DFT results

[DFT (PBE)] LaMn4Al8 in I4/mmm: density of states within about 0.4 eV of the Fermi level = 0.676 states/eV per atom, spin polarisation near the Fermi level = -18.42 %, largest spin moment on one atom = 2.225 μB
[DFT (PBE)] Ga2AlN3 in P3m1, trigonal: shear modulus (Hill average) = 107.6 GPa, Young's modulus (Hill average) = 269.1 GPa, elastic constant C11 = 356.4 GPa, elastic constant C12 = 107.6 GPa, elastic constant C13 = 76.09 GPa